{"formula": "H2CoO2", "sg": "C2/m", "case": "substitutional silver impurity at the cobalt site, 1 in 6", "xc": "r²SCAN", "remark": "doubtful: it includes the strain energy of another functional's geometry", "substitution energy [eV]": 2.29}
{"formula": "baddeleyite TiO2(001) surface", "case": "7.5 Å film", "xc": "GGA-PBE", "remark": "doubtful: the cells may differ in a second way, such as a distortion that only some of them made, so their differences needn't come from the stated change", "surface energy [J/m2]": 0.51, "measured": "TiO2 (rutile, P42/mnm): mean surface energy 2.2 J/m² (anhydrous surface)"}
{"formula": "ordered Mg0.5Zn0.5O(11-20) surface", "sg": "P3m1", "case": "8.2 Å film", "xc": "PBEsol+D3(BJ)", "electron affinity [eV]": 3.39}
{"formula": "SrMg3Se4", "sg": "Pm-3m", "xc": "rev-vdW-DF2", "energy of mixing from MgSe and SrSe in the Fm-3m structure [meV/atom]": 124.1}
{"formula": "rhombohedral GeSe(11-20) surface", "case": "3.9 Å film", "xc": "GGA-PBEsol", "mean distance to the nearest neighbour [Å]": 2.568, "distance between the film's outermost nuclei [Å]": 1.724, "shortest distance between two atoms [Å]": 2.568}
{"formula": "AgCuF4", "sg": "P21/c", "case": "2D form, 1 layer", "xc": "MS2", "ionization potential [eV]": 7.24}
{"formula": "ordered WSe1.5Te0.5", "sg": "C2/m", "case": "2D form, 1 layer", "xc": "r2SCAN+D3(BJ)", "electron effective mass [m_e]": 0.38}
{"formula": "WZ InP(11-20) surface", "case": "8.4 Å film", "xc": "WC", "electron affinity [eV]": 4.01, "measured": "InP (zincblende, F-43m): electron affinity 4.35 eV (300 K)"}
{"formula": "Mg4SnSiO8", "sg": "F-43m", "xc": "GGA-PBEsol", "mean electronic relative permittivity": 3.394, "long-wavelength refractive index (mean over directions)": 1.842, "birefringence (extraordinary less ordinary index)": 0.000}
{"formula": "Pt3Au2Ag", "sg": "Amm2", "case": "(010) surface, 5.5 Å film", "xc": "PET-OMAD-S (machine-learned potential)", "surface energy [J/m2]": 1.46}
{"formula": "NbMoReS6", "sg": "Cm", "xc": "LDA", "hole mass (harmonic mean over directions) [m_e]": 0.863}
{"formula": "Nb2Cr2CN", "sg": "P4mm", "case": "(110) surface, 4.3 Å film", "xc": "GGA-PBEsol", "work function [eV]": 4.05}
{"formula": "Ti3Co2NiSi3", "sg": "Amm2", "xc": "PET-OMat-S (machine-learned potential)", "bulk modulus [GPa]": 174}
{"formula": "Co2ZrSi2", "sg": "I4/mmm", "case": "(100) surface, 7.4 Å film", "xc": "GGA-PBEsol", "surface energy [J/m2]": 2.89}
{"formula": "ZrRuP", "sg": "Pnma", "case": "substitutional arsenic impurity at the phosphorus site, 25% As", "xc": "GGA-PBE", "density of states within about 0.4 eV of the Fermi level [states/eV per atom]": 0.560}
{"formula": "ordered Mg0.2Zn0.8O(110) surface", "sg": "I4/mmm", "case": "8.5 Å film", "xc": "MACE-MPA-0+D3(BJ) (machine-learned potential)", "surface energy [J/m2]": 1.09}
{"formula": "CuPt-ordered InAlP2", "sg": "R3m", "case": "Ge substituting for P (next to 3 Al and 1 In), 1 in 14", "xc": "MACE-MPA-0 (machine-learned potential)", "substitution energy [eV]": 1.07}
{"formula": "ScTaFe2(110) surface", "sg": "Fm-3m", "case": "4.3 Å film", "xc": "GGA-PBEsol", "remark": "doubtful", "mean distance to the nearest neighbour [Å]": 2.437, "distance between the film's outermost nuclei [Å]": 2.813, "shortest distance between two atoms [Å]": 2.383}
{"formula": "Pb4S2SeTe", "sg": "C2/m", "xc": "r²SCAN", "volume [Å³/atom]": 29.3}
{"formula": "GeSi5(11-20) surface", "sg": "P3m1", "case": "7.8 Å film, hydrogen-capped", "xc": "r2SCAN+rVV10", "electron affinity [eV]": 3.42}
{"formula": "body-centered cubic V", "case": "molybdenum substitutional, 1 in 32", "xc": "SCAN", "remark": "doubtful: it includes the strain energy of another functional's geometry", "substitution energy [eV]": -0.42}
{"formula": "RbTlO(100) surface", "sg": "P4/nmm", "case": "12.7 Å film", "xc": "HSE06@PBE", "calculated band gap [eV]": 0.90}
{"formula": "tolbachite (CuCl2)", "sg": "C2/m", "case": "sheet, 3 layers", "xc": "PBE+D3(BJ)", "electron affinity [eV]": 6.47}
{"formula": "Sn2Si2S2TeSe5", "case": "sheet", "xc": "GGA-PBEsol", "remark": "doubtful", "work function [eV]": 5.39}